With TASK, we obtain for trigonal Bi4Se7Si (space group P-3m1, No. 164) (-3% (0001) biaxial strain) a calculated band-gap energy of 1.06 eV.